* non-crystalline SiO2 with 4.1 surface OH groups per square nanometer, reaction Ru(tmm)(CO)3 → Ru(tmm)(CO)2* + CO (Ru(tmm)(CO)3 = tricarbonyl(trimethylenemethane)ruthenium) at a full inhibitor layer of acetic acid (bound by AcOH + OH* → C2H3O2* + H2O; 3.4 per nm²), 1.45 nm² supercell, gas pressure 10 Pa: transition-state theory on HSE06-D3(BJ)//r2SCAN+rVV10 (remark: not checked against measurements; from a constrained structure, not a true saddle; one patch of a glass that a learned potential made; the constraint may raise the top; the slab has a lower form; with estimated vibrations) log10 of the rate constant of the reaction from the adsorbed state in s⁻¹ (250 °C) -7.9
* NH2/NH-terminated amorphous Si3N4 (4.3 NH2/nm², 4.3 NH/nm²), reaction [C2H2N3]* + HfCp(NMe2)3 → NMe2* + [C2H2N3]Hf(C5H5)(NMe2)2 (HfCp(NMe2)3 = (cyclopentadienyl)tris(dimethylamido)hafnium) at a full inhibitor layer of 1,2,4-triazole (bound by triazole + NH2* → C2H2N3* + NH3; 3.4 per nm²), less one molecule per cell,, 1.16 nm² supercell, gas pressure 10 Pa: transition-state theory on ωB97M-V//r2SCAN+rVV10 (remark: not checked against measurements; a lower path may exist; its edge-sharing tetrahedra may be unusually reactive; one patch of a glass that a learned potential made; the slab has a lower form; with estimated vibrations) log10 of the rate constant of the reaction from the adsorbed state in s⁻¹ (250 °C) -10.9
* amorphous HfO2 with 6.7 OH per nm², reaction Hf(NMe2)4 → HfC8H24N4(H)* (in which the surface's O-H bond parts, with what it took from the surface in brackets; Hf(NMe2)4 = tetrakis(dimethylamido)hafnium) at a full inhibitor layer of butylamine (bound by BuNH2 + OH* → C4H10N* + H2O; 4.2 per nm²), less one molecule per cell,, 1.19 nm² cell, gas at 10 Pa: transition-state theory on ωB97M-V//r2SCAN+rVV10 (remark: not checked against measurements; from a constrained structure, not a true saddle; one patch of a glass that a learned potential made; the top may be a constrained point on the way into the layer; with estimated vibrations) log10 of the rate constant of the reaction from the adsorbed state in s⁻¹ (250 °C) 1.5
* bare W(110) slab, reaction WCl5 → WCl4* + Cl* at a full inhibitor layer of bis(dimethylamino)dimethylsilane (bound by SiMe2(NMe2)2 → SiC4H12N* + C2H6N*; 1.3 per nm²), less one molecule per cell,, 1.48 nm² supercell, gas pressure 10 Pa: transition-state theory on rev-vdW-DF2//r2SCAN+rVV10 (remark: not checked against measurements; from a constrained structure, not a true saddle; with estimated vibrations) log10 of the rate constant of the reaction from the adsorbed state in s⁻¹ (400 °C) 13.0, log10 of the reaction probability per collision (400 °C) 0.0
* bare Ru(0001) slab, reaction Hf(NEtMe)4 → Hf(NEtMe)3* + NEtMe* (Hf(NEtMe)4 = tetrakis(ethylmethylamido)hafnium), 1.01 nm² supercell, gas pressure 10 Pa: transition-state theory on rev-vdW-DF2//r2SCAN+rVV10 (remark: this method missed its lab check on sticking probabilities; crowded by its periodic images; with estimated vibrations) log10 of the rate constant of the reaction from the adsorbed state in s⁻¹ (250 °C) 6.2
* non-crystalline Al2O3 with 7.2 surface OH groups per square nanometer, reaction MoCl5 → MoCl4* + Cl* at a full inhibitor layer of 1,2,4-triazole (bound by triazole + OH* → C2H2N3* + H2O; 2.7 per nm²), 1.11 nm² supercell, gas pressure 10 Pa: transition-state theory on optB88-vdW//r2SCAN+rVV10 (remark: not checked against measurements; from a constrained structure, not a true saddle; one patch of a glass that a learned potential made; the slab has a lower form; the top may be a constrained point on the way into the layer; with estimated vibrations) log10 of the rate constant of the reaction from the adsorbed state in s⁻¹ (400 °C) 3.5